DFT results

CdHgZnS3 (P3m1, #156) (-1% biaxial strain in the (0001) plane) was studied in PET-MAD-S 1.6 (machine-learned potential), where its lowest optical phonon at the zone centre (negative if imaginary) equals 26.18 cm⁻¹. Within LDA, Fe2Ni (P-3m1, #164) is found to have a net magnetic moment of 1.9 μB/atom. A 2D sheet of Sn3SO6 (on the lattice of Pb3SO6) was studied in PBE0@PBE, where its calculated smallest direct gap equals 3.885 eV. Within PBE, LuYZrTa (Pmm2, #25) (at 8 GPa) is found to have a density of states within about 0.2 eV of the Fermi level of 0.920 states/eV per atom and a mean Fermi velocity of 2.734 10⁵ m/s.